Simulation summary

According to r2SCAN+D3(BJ), a sheet of CdBr2 (two layers, turned 180°, Br over Cd) has an IP of 7.58 eV.